Task: estimate the evGW0@r2SCAN result for cadmium molybdenum fluoride (CdMoF₆) (R3̄).
Answer: computed energy band gap 4.05 eV

Q: What does DD-r2SCANH give for cadmium mercury zinc selenide (Cd₂HgZn₂Se₅) (R3m) (on the lattice of Cd2HgZn2S5)?
A: The computed energy band gap is 1.62 eV.